DFT results

## α-cristobalite SiO2(101) with 4.9 single silanols per nm², reaction O-Ni(acac)* + H2O → O-Ni(OH)* + Hacac (co-reactant's ligand exchange; following O-H* + Ni(acac)2 → O-Ni(acac)* + Hacac; the grafted Ni is bonded to one O and one OH of the surface), 1.63 nm² cell
r²SCAN+rVV10 results
remark: the saddle may be that of another motion
zero-point correction to Ea from the adsorbed state: -0.09 eV
zero-point energy correction to the transition-state energy relative to the separated reactants: 0.03 eV